First-principles data

* Mg/Zr co-substituted wurtzite AlN with cation-site fractions of 16.7% Mg and 16.7% Zr, (0001) film at +2% biaxial strain, one quasi-random Al32Mg8Zr8N48 cell, single domain: DFT-LDA (remark: the same calculation in r2SCAN+rVV10 missed its lab check) piezoelectric modulus d33,f of a laterally clamped film along the surface normal 20.40 pm/V
* gas-phase reaction Hf(NEtMe)4 + HF → HfF(NEtMe)3 + HNEtMe: transition-state theory on PBE0-D3(BJ) (remark: not checked against measurements; the reactants first form a complex; a lower saddle may have been missed; the barrier from the reactants' complex may be much higher; at the collision or kT/h limit) log10 of the pseudo-first-order rate coefficient (s⁻¹) at 200 °C under 100 Pa of the co-reactant 6.9
* Cu2O(100) with 5.6 bridging OH per nm² (a model of copper's native oxide), carrying the product of O-H* + MoCl5 → O-MoCl4* + HCl, reaction MoCl4* + H2 → MoHCl3* + HCl, 1.43 nm² cell: rev-vdW-DF2//r2SCAN+rVV10 (remark: not checked against measurements; a lower path may exist) reaction barrier from the adsorbed state 1.18 eV, transition-state level, with the zero of energy at the separated reactants 1.15 eV
* gas-phase abstraction pathway from Ni(dmap)2 + H to Ni(CH3N(CH2)CH2CH(CH3)O)(dmap) + H2, dmap: 1-dimethylamino-2-propoxide: ωB97M-V//ωB97X-D3(BJ) (remark: this method missed its lab check on activation energies; spin-contaminated) activation enthalpy ΔH‡ at 298 K for the doublet pathway from isolated reactants 29.1 kJ/mol
* aqueous cleavage of the Ge-S bond of Ge(OH)3-SGeH3 (a cluster model of sulfur-passivated germanium) by HF2⁻, 3 further explicit waters, etchant at 1 mol/L, associative path: LC-ωPBE-D3(BJ)/SMD//B3LYP-D4 (remark: this method missed its lab check) G(reactant complex) − G(separated reactants) at 25 °C 11.6 kJ/mol, relative Gibbs energy of TS1 (Ge-F formation, 25 °C, separated reactants taken as zero) 42.9 kJ/mol, Gibbs energy of the addition intermediate at 25 °C measured from the isolated reactants 26.5 kJ/mol, G_rel(TS2) at 25 °C (Ge–S bond rupture, isolated reactants = 0) 69.9 kJ/mol, Gibbs free energy of the product complex relative to the separated reactants at 25 °C 15.7 kJ/mol
* rutile GeO2, Mo_Ge: DD-RSH-CAM highest stable charge state 2 e, lowest charge state that is stable -1 e
* amorphous Al2O3 capacitor with W(110) electrodes and 6.2 excess O atoms per nm², O atom (bonded to 4 Al at 1.78 to 1.95 Å; 3.3 Å into the amorphous Al2O3 from the electrode's outer plane) in a stack: r²SCAN (remark: one small model of the interface; the stack has a lower, rebuilt form) ground-state QTAIM charge of O -1.75 e, electron gain on the core-hole atom in bands within about 1 eV of the Fermi level 0.00
* aqueous cleavage of the Si-Si bond of Si(AsH2)(SiH3)(OH)-SiH3 (a cluster model of silicon with arsenic) by HF2⁻, 3 further explicit waters, etchant at 1 mol/L, associative path: ωB97M-V/SMD//B3LYP-D4 (remark: this method missed its lab check; the change with temperature is unreliable) activation free energy at 80 °C (largest rise from the reactants or any earlier minimum) 82.6 kJ/mol, log10 of the pseudo-first-order Eyring rate constant per bond in s⁻¹ at 80 °C and 1 mol/L etchant 0.7
* Zn-doped GaAs (F-43m, 6.25% of Ga sites substituted, 1.4×10²¹ cm⁻³), periodic array of neutral dopants, at the undoped r2SCAN lattice, no spin-orbit coupling: TASK on r2SCAN geometries (remark: the same calculation in HSE06 missed its lab check) optical band gap widening 0.616 eV, optical effective mass of holes m*_opt 0.430 mₑ, unscreened plasma energy ħω_p 2.10 eV
* the reaction MoF6* → MoF5* + F* on Si-terminated tetragonal MoSi2(112) precovered with 9.7 F per nm², 1.24 nm² cell: r2SCAN+rVV10//rev-vdW-DF2 (remark: the same calculation in rev-vdW-DF2 missed its lab check on clean surfaces' barriers; the barrier may be too high, as the path starts above the reactants' lowest state; the surface itself rearranges; the layer rearranges into a higher form than its reference, and a lower one may exist; may include a further rebuilding of the surface; the clean surface's value is doubtful) transition-state destabilisation relative to the clean surface, both energies referenced to the gas (positive = less stable) 1.83 eV
* Er dopant on the Hf site at the 180° (010) domain wall in orthorhombic Pca2_1 Hf0.5Zr0.5O2, with the tetragonal pattern reversed and the polar layers in register, which is locally Pbca, cations ordered in planes that alternate along c, charge -1, defect at (0, 0, 0) of the non-polar parent's cell, one defect per 53 Å² of wall: LDA on r2SCAN+rVV10 geometries (remark: not checked against measurements; uncorrected for its images' field, which can attract the wall) domain-wall binding energy of the defect (positive = bound) 0.035 eV, absolute energy difference between the two domains 0.001 eV
* Al0.67Sc0.33N (wurtzite), Y content 8.33% of cation sites, (0001) film at +3% biaxial strain, one quasi-random Al28Sc16Y4N48 cell, uniform polarization reversal through the layered hexagonal structure: r2SCAN+rVV10 spontaneous polarization P_s (half the switched charge along c) 76.8 μC/cm², average relative displacement of anions and cations on polarization reversal 0.739 Å, Z* of an anion averaged over its travel -3.16 e